Computed values

Compound	Symmetry	System	Method	Result
Ag2PtBr6	R-3	-	r²SCAN+rVV10	electron mass (in the ab plane) 1.9 m_e; electron mass (along c) 1.3 m_e
MgMoRh6	P4/mmm	-	DFT-r2SCAN	unscreened plasma energy of free electrons 5.23 eV; least unscreened plasma energy over polarisations 5.07 eV; lowest plasmon 9.88 eV; plasmonic quality −ε1/ε2 at 633 nm 0.38; sunlight absorbed by an opaque piece 27 %; daylight through a 10 nm film 8 %
C17H18BrO2P	P-1	-	r²SCAN+rVV10	distance to the next valence band 0.00 eV
Ag3IrCl2F6	C2/m	-	DFT-r2SCAN	formation energy -1.30 eV/atom
PrV2O6(IO3)	Pbcm	-	DFT-r2SCAN	mean Bader basin volume (Pr) 16.6 Å³; mean Bader basin volume (V) 7.2 Å³; mean Bader basin volume (I) 15.2 Å³; mean Bader basin volume (O) 15.5 Å³
Sr2ScAg3Sb4	P-4m2	121Sb Mössbauer spectrum	r²SCAN+rVV10	mean isomer shift against InSb -0.04 mm/s
BaZn11	I4_1/amd	-	DFT-r2SCAN	interband ε2 (3 eV) 14; interband ε2 (5 eV) 3.3
Rb2HgSnTe4	I-42m	-	r²SCAN+rVV10	gap slope with pressure -80.3 meV/GPa; calculated gap slope with log volume 1.61 eV; calculated least direct gap slope with log volume 1.64 eV; hydrostatic bulk modulus 20.0 GPa
In5Te	Cmmm	-	DFT-r2SCAN	electrons per atom (filled shells, In 5s) 1.4; band centre from the Fermi level (filled shells, In 5s) -4.47 eV; electrons per atom (filled shells, In 5p) 1.6; band centre from the Fermi level (filled shells, In 5p) -3.63 eV; electrons per atom (filled shells, Te 5s) 1.8; band centre from the Fermi level (filled shells, Te 5s) -11.23 eV
Li2Cu2PaTe4	C2/m	-	r²SCAN+rVV10	field gradient Vzz (Li) 0.087 ×10²¹ V/m²; field gradient's asymmetry (Li) 0.02; quadrupole coupling size (Li) 0.084 MHz; highest NQR line (Li) 0.042 MHz; field gradient Vzz (Cu) 1.24 ×10²¹ V/m²; field gradient's asymmetry (Cu) 0.89
BaPdAg2In	Imm2	-	DFT-r2SCAN	shear modulus 13.2 GPa; Young's modulus 36.8 GPa; Poisson ratio 0.39; density 7.74 g/cm³; hydrostatic bulk modulus 52.8 GPa; universal anisotropy index 1.2
PdInIrO6	P-31c	-	DFT-HSE06	calculated least direct gap 1.04 eV
LaIr2SnSb	P4/nmm	-	DFT-r2SCAN	shear modulus 43.9 GPa; Young's modulus 119 GPa; Poisson ratio 0.36; density 11.7 g/cm³; hydrostatic bulk modulus 141 GPa; universal anisotropy index 0.23
RbAg2VS4	Ama2	-	r²SCAN+rVV10	calculated least direct gap 1.22 eV
Cu2ZnO4	I4_1/a	-	DFT-r2SCAN	mean electron effective mass 2.50 m_e
Pd3Se2	Cmcm	-	DFT-r2SCAN	plasma frequency 4.53 eV; rms Fermi velocity 4.98 ×10⁵ m/s; resistivity times mean free path 12.7 ×10⁻¹⁶ Ω m²; lowest plasma frequency 3.10 eV; highest plasma frequency 5.17 eV; resistivity times mean free path along best axis 10.4 ×10⁻¹⁶ Ω m²
C14H14F2N2NiO10S2	P-1	-	r²SCAN+rVV10	electrons per atom (filled shells, C 2p) 2.6; band centre from the valence band top (filled shells, C 2p) -5.25 eV; electrons per atom (filled shells, O 2p) 4.8; band centre from the valence band top (filled shells, O 2p) -4.27 eV; electrons per atom (filled shells, S 3p) 1.5; band centre from the valence band top (filled shells, S 3p) -7.53 eV
Cs4NaPa3Se8	R-3m	-	r²SCAN+rVV10	energy above hull 6 meV/atom; cohesive energy 4.50 eV/atom; density 5.84 g/cm³; formation energy with spin-orbit coupling -1.589 eV/atom
TaOBr2	C2/m	-	r²SCAN+rVV10	electrons per atom (filled shells, Ta 5d) 3.0; band centre from the valence band top (filled shells, Ta 5d) -3.40 eV; electrons per atom (filled shells, O 2p) 4.8; band centre from the valence band top (filled shells, O 2p) -4.19 eV; electrons per atom (filled shells, Br 4p) 5.2; band centre from the valence band top (filled shells, Br 4p) -3.34 eV
LaAgSn2Te4	P2/m	-	r²SCAN+rVV10	electron density of states mass 0.31 m_e; effective density of conduction states at 300 K 4.4e+18 per cm³; distance to the next conduction band 0.86 eV; hole mass 0.33 m_e; hole density of states mass 1.4 m_e; effective density of valence states at 300 K 3.9e+19 per cm³
CuAlW2O8	P2/c	-	DFT-r2SCAN	cohesive energy with spin-orbit coupling 6.04 eV/atom
Ta4GaGeC2	P-6m2	-	DFT-r2SCAN	nearest neighbours (Ta–C) 2.19 Å; nearest neighbours (Ta–Ge) 2.69 Å; nearest neighbours (Ta–Ga) 2.80 Å
Sr2Mg15In2	R-3m	-	DFT-r2SCAN	permittivity at 633 nm (ε1) -27; permittivity at 633 nm (ε2) 21
Sr5Sn2Te2	Cmce	-	r²SCAN+rVV10	mean Bader charge (Sr) 1.37 e; mean Bader charge (Sn) -1.88 e; mean Bader charge (Te) -1.55 e